| Formula | Case | Method | Remark | Result |
|---|---|---|---|---|
| amorphous ternary oxide containing indium and gallium in a mole ratio of 3 to 1 | O atom (bonded to 3 In and 1 Ga; 2.70 Å from the defect) at interstitial H (charge -1; as a hydroxyl; nearest metals In at 2.6 Å, Ga at 2.8 Å, Ga at 2.8 Å, In at 2.9 Å and Ga at 3.0 Å) | r²SCAN | such values missed their lab check; a learned potential made the glass; it may ionize in a larger cell; metals trap two of the electrons, and in HSE06 such forms are almost never as stable as charge +1; the sign means little, as η is near 1 | NQCC C_Q for ¹⁷O 2.76 MHz; η<sub>Q</sub> 0.93 |
| Sc(cyclo[CCHCHCHCH])Cp adsorbed on Sc/Si-terminated ScSi(010) (axes c < a < b) | - | rev-vdW-DF2 | the program warned about an electronic state | net atoms-in-molecules (AIM) charge of the adsorbate -0.89 e; adsorption-induced work function change at a coverage of one adsorbate per 1.6 nm² -0.03 eV; highest harmonic vibrational frequency of the adsorbate 3135 cm^-1 |
| hydroxylated monoclinic ZrO<sub>2</sub>(-111) surface (4.5 bridging OH/nm²) | C atom (in C6H4N3; bonded to N and 2 C; one of 2 alike) of reacted benzotriazole (split into C6H4N3 (on Zr) and H (on O)), surface coverage 0.75 nm⁻² | r²SCAN+rVV10 | other products may be lower | bonded C–N distance 1.36 Å; C-C bond length (min) 1.40 Å; maximum C–C bond length 1.41 Å; Δz above the uppermost heavy atom of the adsorbate-free surface 2.4 Å |
| the reaction NiCl2* + Si* → NiCl* + SiCl* on Ni-terminated δ-Ni2Si(100) (axes b < a < c) | - | rev-vdW-DF2 | this method puts whole depositions too far uphill; the surface itself rearranges | reaction energy at infinite separation of the adsorbed species 0.03 eV |